* gaseous SiHCl2Br⁺, doublet, cation of: bromodichlorosilane: ωB97X-D3(BJ) Br-Si-H angle 110 degrees, Cl-Si-Cl angle 115 degrees, smallest Cl-Si-H angle 114 degrees, largest Cl-Si-H angle 118 degrees